DFT results

| crystal | space group | case | method | remark | result |
|---|---|---|---|---|---|
| reaction Cu(acac)2* → Cu(acac)* + acac* on Al-terminated θ-CuAl2(001) precovered with 1.1 acac per nm² | - | 1.83 nm² cell, acac: acetylacetonate | optB88-vdW//rev-vdW-DF2 | the same calculation in rev-vdW-DF2 missed its lab check on clean surfaces' barriers; the barrier may be far too high, as the path may not begin at the reactant's lowest pose; the surface itself rearranges; the clean surface's value is doubtful; it binds differently on the clean surface | transition-state destabilization relative to the clean surface, both energies referenced to the gas (positive = less stable) 0.55 eV |
| reaction WH2(Cp)* → WH2* + (Cp)* on W(110) | - | - | rev-vdW-DF2 | DFT didn't follow the whole path | W-C bond length in the transition state (breaking bond) 2.80 Å; magnitude of the TS imaginary frequency with the slab atoms held fixed 82 cm^-1; total net Bader charge of the adsorbed species in the TS geometry -1.61 e; ZPE correction to Ea,fwd -0.17 eV |
| Si3H8 adsorbed on Si-terminated CoSi2(111) precovered with 16.1 Si per nm² | - | 1.12 nm² cell | RPBE//rev-vdW-DF2 | the same calculation in rev-vdW-DF2 missed its lab check on clean surfaces | binding energy to the surface (negative if bound) 0.28 eV; adsorption energy relative to that on the clean surface (positive = destabilized) 0.00 eV |
| gaseous Ni(O2CH) | - | name: (formato)nickel | r2SCAN-D4//ωB97X-D3(BJ) | not checked against measurements | first vertical ionization energy 8.26 eV; adiabatic IE 8.12 eV |
| bare (100) face of TiN | - | reaction [C6H18NSi2]* + MoO2Cl2 → Cl* + [C6H18NSi2]MoO2Cl* at a full inhibitor layer of hexamethyldisilazane (bound by SiMe3(NHSiMe3) → Si2C6H18N* + ½ H2; 1.7 per nm²), in-plane cell area 1.78 nm², pressure of the gas 10 Pa | transition-state theory on rev-vdW-DF2//r2SCAN+rVV10 | not checked against measurements; a lower path may exist; from a constrained structure, not a true saddle; its electronic state is in doubt; the top may be a constrained point on the way into the layer; with estimated vibrations | Arrhenius Ea of the reaction from the adsorbed state at 400 °C 3.03 eV; decadic logarithm of the rate coefficient in s⁻¹ for reaction out of the adsorbed state at 400 °C -9.1; log10 of the reaction probability per surface collision at 400 °C -6.2 |
| LiIrAl2 | Fm-3m | (110) top surface, current along [1-10], single crystal with fully diffuse surfaces | r2SCAN + a Boltzmann size-effect model | not checked against measurements; its bulk resistivity comes from a calculation that missed its lab check | 295 K resistivity of a 5 nm-thick film 16.1 μΩ cm; 295 K resistivity of a 10 nm-thick film 13.0 μΩ cm; 295 K resistivity of a 20 nm-thick film 11.3 μΩ cm |
| gas-phase reaction BMe2(NHEt) → BHMe2 + HN=CHMe | - | - | r2SCAN-D4//PBE0-D3(BJ) | not checked against measurements | reaction enthalpy ΔHr at T = 298 K 227.0 kJ/mol |
| gas-phase EI fragmentation pathway SbHBr + e⁻ → SbBr + H⁺ + 2e⁻ | - | - | CCSD(T)//ωB97X-D3(BJ) | not checked against measurements | thermochemical threshold at 0 K 16.07 eV |
| H_i in a-In-Ga-Zn-O (In:Ga:Zn = 3:2:1) | - | O of the OH group coordinated to 1 Ga + 1 Zn, avg. of 3 sites, εF at CBM, vs. 1/2 H2 | HSE | a learned potential made the glass; not checked against measurements | E_f (q = +1) -0.75 eV |
| abstraction reaction InCl3 + H → InCl2 + HCl in the gas phase | - | - | transition-state theory with Eckart tunneling on ωB97M-V//ωB97X-D3(BJ) | overstated, as the saddle lies below the reactants | log10 of the ratio of reaction rate to collision rate at 100 °C in the high-pressure limit -2.5; log10 of the ratio of reaction rate to collision rate at 200 °C in the high-pressure limit -2.4; log10 of the ratio of reaction rate to collision rate at 300 °C in the high-pressure limit -2.3; log10 of the ratio of reaction rate to collision rate at 400 °C in the high-pressure limit -2.2 |
| single Rh atom on free-standing monolayer 1H-MoS2 with one S of the top layer substituted by O | - | in its adsorbed configuration, reached from the upper face | r2SCAN+rVV10 | - | Bader partial charge of rhodium 0.38 e; m_Hirshfeld(Rh) 0.90 Bohr magnetons; net spin moment 1 Bohr magnetons; shortest Rh–O interatomic distance 2.24 Å; shortest Rh–S interatomic distance 2.24 Å; shortest Rh–Mo interatomic distance 2.66 Å |
| α-quartz SiO2(0001) slab with a geminal hydroxyl coverage of 9.7 OH/nm² | - | ordered monolayer of the aminosilane C22H49NSi (O-H* + R-SiMe2(NMe2) → O-SiMe2R* + HNMe2, R = octadecyl), 1.95 molecules per square nanometre, with 2 in the computational cell | r2SCAN+rVV10 on rev-vdW-DF2 geometries | this kind of calculation missed its lab check; such changes were mostly too negative | vacuum level shift ΔE_vac on coating, excluding band bending -0.90 eV |
| Si–O bond cleavage by H3PO4 in the low-k organosilicate cluster model Si(OSiH3)2(CH3)-OSiH3 in aqueous solution | - | 3 additional explicit water molecules, 1 M etchant, associative mechanism | ωB97M-V/C-PCM//B3LYP-D4 | this method missed its lab check; the change with temperature is unreliable | log10(k_Eyring/s⁻¹) per bond at 80 °C with 1 mol/L etchant -3.1; log10(k_Eyring/s⁻¹) per bond at 160 °C with 1 mol/L etchant -2.3 |
| one Al adatom on freestanding intact graphene with the in-plane lattice expanded by 4% biaxially | - | activated state for permeation through the membrane | r2SCAN+rVV10 | - | out-of-plane distance from the center plane of the sheet 1.05 Å; Bader partial charge of aluminum 2.08 e; m_Hirshfeld(Al) 0.38 Bohr magnetons; net spin moment 1 Bohr magnetons; shortest Al–C interatomic distance 1.88 Å; sheet distortion energy (E_dist) 10.54 eV |
| gas-phase reaction ScCl3 + HCOOH → Sc(HCOO)Cl2 + HCl | - | - | ωB97X-D3(BJ) | - | ΔrS(298 K, 1 bar) -24.8 J/(mol K); zero-point energy correction to the reaction enthalpy -10.9 kJ/mol |
| Ti(OMe)4 adsorbed on bare cubic TaN(100), distorted | - | coverage 0.65 per nm², intact | r2SCAN+rVV10 | the thin slab distorts; the surface is metastable, as it has a lower form | surface deformation energy 1.15 eV; deformation energy of the adsorbate 3.61 eV; E_int between the deformed adsorbate and surface -10.07 eV; dispersion component of the adsorption energy from the nonlocal correlation functional -1.01 eV |
| the aqueous cleavage of the Y-O bond of YCl2(H2O)-OY(OH)2(H2O) (a cluster model of Y2O3) by HF | - | 3 further explicit waters, etchant at 1 mol/L, a path on which the metal first binds the new group | PBE0-D3(BJ)/SMD//B3LYP-D4 | this method missed its lab check; includes the metal's uptake of water; the metal may hold too few waters; forms with a further bridge, which can be much lower, were left out | ΔG of the product complex vs. separated reactants (25 °C) -87.7 kJ/mol |
| copper | Fm-3m, no. 225 | step running along the [001] direction on the (110) facet, one atomic layer in height, derived from (320) without reconstruction, steps separated by terraces of width 6.3 Å | LDA on rescaled PBEsol geometries | the same calculation in r2SCAN+rVV10 missed its lab check | step formation energy E_step per unit cell along the step 174 meV; step line energy 49.2 meV/Å |
| polar orthorhombic (Pca21) HfO2 with Sc on 12.5% of the cation sites and Ta on 12.5% of the cation sites | - | stress-free, one Hf24Sc4Ta4O64 SQS, monodomain, 1 = long axis, 3 = polarization direction with fluorite as the nonpolar reference | DFT-LDA | not checked against measurements | stiffness coefficient C44 93 GPa; stiffness coefficient C55 98 GPa; stiffness coefficient C66 141 GPa |
| CH3N(C)CH2CNCH2* + O* → CH3N(C)CH2CNCH* + OH* on Ni(111) | - | - | RPBE//rev-vdW-DF2 | not checked against measurements | surface reaction energy ΔE, each adsorbate in its own cell 0.16 eV |
| aqueous-phase silicon–nitrogen bond hydrolysis assisted by NH3 in silicon nitride modeled as the Si(NH2)2F-NHSiH3 cluster | - | 3 additional explicit water molecules, 1 M etchant, associative mechanism | ωB97M-V/SMD//B3LYP-D4 | this method missed its lab check; probably overstates the barrier, as another protonated group would leave first; another path, with a much lower barrier, may be taken instead; ωB97M-V's Si-N barriers are far below those from measured etch rates | ΔE‡_elec(gas) contribution to ΔG‡ (25 °C) 112.0 kJ/mol; ΔΔG‡_solv (continuum model, 25 °C) -42.1 kJ/mol; zero-point energy contribution to the Gibbs free energy of activation at 25 °C -14.6 kJ/mol; thermal correction to ΔH‡ at 25 °C (ZPE not included) 1.4 kJ/mol; entropic contribution (−TΔS‡) to the Gibbs free energy of activation at 25 °C -5.0 kJ/mol |
| monoclinic hafnium dioxide | - | N_O, energetically preferred configuration in each charge state | DD-r2SCAN | not checked against measurements | ΔV_rel (q = +4, EF = EV) 7.9 Å^3; defect relaxation volume in charge state +4 at EF = E_CBM 12.9 Å^3 |
| bare TiN(100) surface versus an amorphous SiO2 surface with 4.1 OH per nm² | - | initial uptake of TiCl4 after the inhibitor acetic acid (100 Pa; a layer with a one-molecule gap in each cell wherever it stays), precursor gas at 10 Pa | transition-state theory on r2SCAN+rVV10 (no better than guessing on published processes) | this method missed its lab check on sticking probabilities; first steps on ideal surfaces, not a film's selectivity; one patch of a glass that a learned potential made; the slab has a lower form; this approach missed its lab check on selectivity; uptake on TiN(100) is rough | decades of uptake selectivity, TiN(100) over SiO2, at 150 °C 4.6 |
| Si0.5Ge0.5(100)-2×1 with one H per dimer atom, post-replacement of 0.8 H/nm² with F | - | reaction H(surface) + HF(g) → F(surface) + H2(g), cell area 1.23 nm² | RPBE//r2SCAN+rVV10 | r2SCAN+rVV10 missed its lab check on metals; one random arrangement of the alloy | mean reaction energy between zero coverage and this coverage -0.85 eV |